Calculated properties

CsRbPdC2 in P3m1 / HISS+SOC / average electron effective mass: 0.61 m_0
ordered Mg0.5Cd0.25Zn0.25S in P3m1, (0001)-plane biaxial strain: -1.2% / DFT (LDA) / average electron effective mass: 0.20 m_0
CaCsFeH6Rb in P3m1 / rSCAN / average electron effective mass: 0.61 m_0
C6H5BrN2 in P-1 / rVV10 (remark: doubtful) / average electron effective mass: 5.54 m_0
ordered CsRbAgP0.5As0.5 in Pm / DFT-r2SCAN (remark: doubtful) / average electron effective mass: 0.37 m_0
SrB2S4 in Cccm / BEEF-vdW / average electron effective mass: 0.66 m_0
BaMg3O6Sr2 in C2, +3% shear deformation between [100] and [010] / DFT-HSE06 / average electron effective mass: 0.41 m_0
GeHfN8Si4 in Pm / DFT-PBEsol / average electron effective mass: 0.71 m_0
As2In3P in Pm, Pm configuration, 44% heteroatomic pairs / DFT-r2SCAN / average electron effective mass: 0.03 m_0
ordered BaTe0.5Se0.5S in Pm / rev-vdW-DF2 (remark: doubtful: the gap is so narrow that the bands may be inverted) / average electron effective mass: 0.49 m_0
C5OsSe5 in C2/c / DFT-HSE06 / average electron effective mass: 1.73 m_0
S2W in P-6m2, (0001)-plane biaxial strain: -0.75% / r2SCAN+D3(BJ) / average electron effective mass: 0.54 m_0
AsBa4ITe2 in I4/mmm, in the Ba4SbTe2I lattice / DFT-HSE06 / average electron effective mass: 0.38 m_0
ordered MgS0.125Se0.875 in P3m1, (0001)-plane biaxial strain: -1.5% / vdW-DF-C09 / average electron effective mass: 0.20 m_0
Hg3PbS4 in P-43m / DFT (LDA) / average electron effective mass: 0.44 m_0
H8N2S2Si4 in C2/c / r2SCAN+rVV10+SOC / average electron effective mass: 1.19 m_0